DFT results

1. Cd at the [1-100](11-21) STGB in hcp Ti (tilt axis [1-100], boundary plane (11-21)), solute on the Ti site 2.4 Å away from the interface plane, boundary area of 0.74 nm² per solute atom: DFT-r2SCAN (remark: this method missed its lab check) segregation energy from a substitutional site in bulk Ti (negative if bound) 0.00 eV